Within LAK, C-site Cl (Cl_C) in rock-salt CNb (x_Cl = 12.5%) is found to have a DOS near E_F (about ±0.4 eV) of 0.465 states/eV per atom.
A neutral Al vacancy (V_Al) in θ-Al2Cu (space group I4/mcm, #140) (calculated in a cell of 24 atoms) was studied in PBE+D3(BJ), where its DOS near E_F (about ±0.4 eV) equals 0.371 states/eV per atom.